DFT results

the gas-phase dissociative ionization e⁻ + Ru(EtCp)Me → Ru(EtCp)⁺ + CH3 + 2 e⁻ by B2GP-PLYP-D3(BJ)//ωB97X-D3(BJ) (remark: not checked against measurements) → thermodynamic threshold energy at 0 K 8.41 eV
dissociative attachment process e + GeF4 → F⁻ + GeF3 in the gas phase by r2SCAN-D4//ωB97X-D3(BJ) (remark: not checked against measurements) → thermodynamic threshold energy at 0 K 1.88 eV
gas-phase negative ion formation via e⁻ + WCl5(NH2) → WCl4(NH2)⁻ + Cl by B2GP-PLYP-D3(BJ)//ωB97X-D3(BJ) (remark: not checked against measurements) → thermodynamic threshold energy at 0 K -0.73 eV
the gas-phase dissociative electron attachment e⁻ + SiCl3(O2CH) → SiCl2(O2CH) + Cl⁻ by r2SCAN-D4//ωB97X-D3(BJ) (remark: not checked against measurements) → thermodynamic threshold energy at 0 K 1.05 eV
dissociative attachment process e + C2F3 → F⁻ + CF2C in the gas phase, parent molecule: trifluorovinyl radical by ωB97M-V//ωB97X-D3(BJ) (remark: not checked against measurements) → thermodynamic threshold energy at 0 K 1.08 eV
the gas-phase ion-pair formation e⁻ + Si(CH2tBu)Cl3 → SiCl3⁻ + CH2tBu⁺ (rearranged) + e⁻ by ωB97M-V//ωB97X-D3(BJ) (remark: not checked against measurements) → thermodynamic threshold energy at 0 K 7.28 eV
gas-phase dissociative electron attachment e⁻ + GeMe3(NCO) → GeMe2(NCO) + CH3⁻ by B2GP-PLYP-D3(BJ)//ωB97X-D3(BJ) (remark: not checked against measurements) → thermodynamic threshold energy at 0 K 3.43 eV
process VF(g) + e⁻ → V⁺(g) + F(g) + 2e⁻ by r2SCAN-D4//ωB97X-D3(BJ) (remark: not checked against measurements) → thermodynamic threshold energy at 0 K 12.60 eV
gas-phase dissociative electron attachment e⁻ + TaF4(OSiMe3) → TaF3(OSiMe3)⁻ + F by B2GP-PLYP-D3(BJ)//ωB97X-D3(BJ) (remark: not checked against measurements) → thermodynamic threshold energy at 0 K 4.58 eV
gas-phase dissociative ionization e⁻ + SiH3(SiMe3) → SiH2(SiMe3)⁺ + H + 2 e⁻ by ωB97M-V//ωB97X-D3(BJ) (remark: not checked against measurements) → thermodynamic threshold energy at 0 K 10.70 eV
electron-induced ion-pair dissociation of gaseous Mo(CO)3(NH3) into NH3⁺ and Mo(CO)3⁻ by B2GP-PLYP-D3(BJ)//ωB97X-D3(BJ) (remark: not checked against measurements) → thermodynamic threshold energy at 0 K 10.09 eV
gas-phase dissociative electron attachment e⁻ + RhCp(C2H4)(CO) → Rh(C2H4)(CO)⁻ + Cp by r2SCAN-D4//ωB97X-D3(BJ) (remark: not checked against measurements) → thermodynamic threshold energy at 0 K 1.89 eV
electron-induced ion-pair dissociation of gaseous TaCl5(PH3) into PH3⁺ and TaCl5⁻ by r2SCAN-D4//ωB97X-D3(BJ) (remark: not checked against measurements) → thermodynamic threshold energy at 0 K 7.92 eV
gas-phase dissociative electron attachment e⁻ + GaMe3(NCMe) → GaMe2(NCMe)⁻ (as loosely held pieces) + CH3, NCMe: acetonitrile by PBE0-D3(BJ)//ωB97X-D3(BJ) (remark: not checked against measurements) → thermodynamic threshold energy at 0 K 2.20 eV
gas-phase dissociative ionization e⁻ + ZrCl3(SMe) → ZrCl3 + SMe⁺ + 2 e⁻ by r2SCAN-D4//ωB97X-D3(BJ) (remark: not checked against measurements) → thermodynamic threshold energy at 0 K 12.62 eV
gas-phase dissociative ionization e⁻ + Se(iPr)Cl → Se(iPr)⁺ + Cl + 2 e⁻ by B2GP-PLYP-D3(BJ)//ωB97X-D3(BJ) (remark: not checked against measurements) → thermodynamic threshold energy at 0 K 11.13 eV
dissociative attachment process e + VOF2 → O⁻ + VF2 in the gas phase by r2SCAN-D4//ωB97X-D3(BJ) (remark: not checked against measurements) → thermodynamic threshold energy at 0 K 4.81 eV
gas-phase dissociative ionization e⁻ + Hf(iPr)(OMe)3 → Hf(iPr)(OMe)2 + OCH3⁺ (rearranged) + 2 e⁻ by B2GP-PLYP-D3(BJ)//ωB97X-D3(BJ) (remark: not checked against measurements) → thermodynamic threshold energy at 0 K 12.66 eV
gas-phase dissociative ionization e⁻ + Al(vinyl)2 → Al(vinyl)⁺ + C2H3 + 2 e⁻ by PBE0-D3(BJ)//ωB97X-D3(BJ) (remark: not checked against measurements) → thermodynamic threshold energy at 0 K 10.01 eV
gas-phase ion-pair formation e⁻ + InMe3(NH3) → InMe2(NH3)⁺ + CH3⁻ + e⁻ by PBE0-D3(BJ)//ωB97X-D3(BJ) (remark: not checked against measurements) → thermodynamic threshold energy at 0 K 7.81 eV
gas-phase ion-pair dissociation e⁻ + SeF4 → SeF3⁺ + F⁻ + e⁻ by r2SCAN-D4//ωB97X-D3(BJ) (remark: not checked against measurements) → thermodynamic threshold energy at 0 K 9.47 eV
dissociative attachment process e + CH2FCF3 → F⁻ + CH2FCF2 in the gas phase, parent molecule: 1,1,1,2-tetrafluoroethane by PBE0-D3(BJ)//ωB97X-D3(BJ) (remark: not checked against measurements) → thermodynamic threshold energy at 0 K 1.98 eV
gas-phase dissociative ionization e⁻ + EtOH → CH3CHOH⁺ + H + 2 e⁻, parent molecule: ethanol by CCSD(T)//ωB97X-D3(BJ) → thermodynamic threshold energy at 0 K 10.74 eV
the gas-phase dissociative electron attachment e⁻ + GeH2(C2H4) → GeH(C2H4) + H⁻ by r2SCAN-D4//ωB97X-D3(BJ) (remark: not checked against measurements) → thermodynamic threshold energy at 0 K 2.14 eV